DFT results

* SnHg$_{3}$Se$_{2}$Te$_{2}$ [No. 12]: PBE calculated band gap 0.00 eV